Simulation summary

Within transition-state theory on ωB97M-V//r2SCAN+rVV10, butylamine adsorbed on methylated amorphous SiO2 (a model of SiOCH), with 2.8 Si-CH3 and 1.4 OH per nm² (1.45 nm² cell, gas at 10 Pa) (remark: not checked against measurements; one patch of a glass that a learned potential made; the slab may have a lower form) is found to have a log10 of the equilibrium fractional coverage by the intact molecule, ignoring reactions (250 °C) of -4.5.